Simulation summary

bare W(110), reaction [C4H9S]* + MoF6 → F* + [C4H9S]MoF5* at a full inhibitor layer of butanethiol (bound by BuSH → C4H9S* + ½ H2; 6.1 per nm²), 1.48 nm² cell
functional: r2SCAN+rVV10
Bader charge of the reacting W atom at the transition state: 0.26 e
Bader charge of the reacting S atom at the transition state: -0.60 e
Bader charge of the reacting Mo atom at the transition state: 2.26 e
Bader charge of the reacting F atom at the transition state: -0.76 e